Simulation summary

Hf2ZrGeSi2N8 (C2); MACE-MPA-0 (machine-learned potential); G_VRH 65.99 GPa; Young's modulus (Voigt–Reuss–Hill average) 173.9 GPa; highest zone-center phonon frequency of the computed cell 815.2 1/cm; Poisson's ratio (Hill) 0.318; polycrystalline longitudinal sound velocity 6.093 km/s; aggregate shear-wave velocity VS 3.150 km/s
orthorhombic PdNi3 (Pmmm, #47); MEAM (force field); G_VRH 75.44 GPa; Young's modulus (Voigt–Reuss–Hill average) 199.5 GPa
zinc-blende AlP (F-43m); GFN1-xTB (tight binding); G_VRH 36.62 GPa; Young's modulus (Voigt–Reuss–Hill average) 93.15 GPa; elastic stiffness c11 101.4 GPa; elastic stiffness c12 51.42 GPa; elastic stiffness c44 47.29 GPa; Poisson's ratio (Hill) 0.272
rhombohedral InGaAl2O6 (R3, #146); MACE-MPA-0 (machine-learned potential); G_VRH 94.74 GPa; Young's modulus (Voigt–Reuss–Hill average) 244.7 GPa; highest zone-center phonon frequency of the computed cell 665.8 1/cm; alloy formation enthalpy from the R32 parent compounds GaAlO3 and InAlO3 4.378 meV/atom; Poisson's ratio (Hill) 0.291; polycrystalline longitudinal sound velocity 7.628 km/s
hexagonal MoRuN2 (P6_3/mmc, #194); PET-OMat-S (machine-learned potential); G_VRH 114.2 GPa; Young's modulus (Voigt–Reuss–Hill average) 302.3 GPa; elastic stiffness c11 469.2 GPa; elastic stiffness c12 216.2 GPa; elastic stiffness c13 157.6 GPa; elastic stiffness c33 562.1 GPa
InGa3O6 (R3); SevenNet-l3i5 (machine-learned potential); G_VRH 73.16 GPa; Young's modulus (Voigt–Reuss–Hill average) 193.4 GPa; elastic stiffness c11 316.9 GPa; elastic stiffness c12 154.7 GPa; elastic stiffness c13 106.9 GPa; elastic stiffness c33 272.5 GPa
orthorhombic Fe2PtPd (Pmmm, #47); SevenNet-0 (machine-learned potential); G_VRH 60.85 GPa; Young's modulus (Voigt–Reuss–Hill average) 158.2 GPa
monoclinic InGa2Se2S (Cm, #8); PET-OMAD-S+D3(BJ) (machine-learned potential); G_VRH 20.57 GPa; Young's modulus (Voigt–Reuss–Hill average) 51.99 GPa; Poisson's ratio (Hill) 0.264